First-principles data

Formula & Case & Method & Remark & Forward activation energy [eV] \\
\hline
near-interface N dangling bond back-bonded to three Ga for SiO$_{2}$ on polar GaN faces & 1.0 Å into the GaN from interface 2, the N face, (000-1), of GaN against SiO2, total charge 0, reaction: N• + H2 → N-H + H & DFT-r2SCAN & one path at one site in one model; the reactants have a lower arrangement; not checked against measurements & 0.38 \\